First-principles data

When the La-Ir-Ga compound LaIr3Ga4 (P4/mmm, no. 123) is calculated with r²SCAN, the ρλ product along the least favorable axis is 15.2 ×10⁻¹⁶ Ω m². When SrAlAmO4 (strontium aluminum americium oxide) (I4mm, no. 107) is calculated with r²SCAN, the total magnetic moment per atom is 0.00 μB/atom. We ran HSE on C19H13ClN2O2 (P-1, no. 2) and found that its computed minimum vertical gap between the valence and conduction bands is 2.11 eV and its computed band gap including spin-orbit coupling is 2.07 eV. We ran r²SCAN on SrMgPt2Zn (I-4m2) and found that its bulk modulus B_0 is 87 GPa. When H (Pa-3, no. 205) is calculated with r2SCAN+rVV10 shifted to the HSE06 gap, the refractive index extrapolated to infinite wavelength is 1.22, the high-frequency dielectric constant ε_∞ is 1.49, the refractive index at 589 nm is 1.23, the Abbe number is 71, the threshold energy for direct absorption of 1 per micrometer is 11.49 eV and the computed E_onset − E_g is 0.52 eV. In the lab, H2 (solid, P63/mmc) shows a refractive index of 1.13 (at 514 nm, 4.4 K, parahydrogen). When SrMg3TiN4 (strontium magnesium titanium nitride) (Cm, no. 8) is calculated with r²SCAN, the bulk modulus B_0 is 114 GPa. We ran HSE on YFeF6 (Fm-3m) and found that its computed minimum vertical gap between the valence and conduction bands is 5.70 eV. We ran r²SCAN on ScZrMo2C3 (scandium zirconium molybdenum carbide) (Cm, no. 8) and found that its main component V_zz of the EFG tensor at Sc is -2.88 ×10²¹ V/m², its Sc quadrupolar asymmetry parameter η_Q is 0.51, its magnitude of e²qQ/h at the Sc site is 15.3 MHz, its highest nuclear quadrupole resonance frequency of scandium is 3.20 MHz, its main component V_zz of the EFG tensor at Zr is -7.37 ×10²¹ V/m² and its Zr quadrupolar asymmetry parameter η_Q is 0.82. We ran r2SCAN+rVV10 on Cs2CuBrCl6 (I4/mmm) and found that its elastic stiffness C11 is 31.0 GPa, its elastic stiffness C12 is 23.8 GPa, its elastic stiffness C13 is 4.5 GPa, its elastic stiffness C33 is 41.6 GPa, its elastic stiffness C44 is 5.5 GPa and its elastic stiffness C66 is 15.9 GPa. When Sr2Au3In6 (P-62m) is calculated with r²SCAN, the g(E_F) is 0.33 per eV per atom. We ran r2SCAN+rVV10 on La6RuIr2Cl3 (lanthanum ruthenium iridium chloride) (C2/m, no. 12) and found that its Bader partial charge averaged over La sites is 1.41 e, its Bader partial charge averaged over Ru sites is -1.84 e, its Bader partial charge averaged over Ir sites is -1.98 e and its Bader partial charge averaged over Cl sites is -0.88 e. When sulvanite-type TaCu3S4 (P-43m, no. 215) is calculated with r²SCAN, the cohesive energy including spin-orbit coupling is 4.58 eV per atom.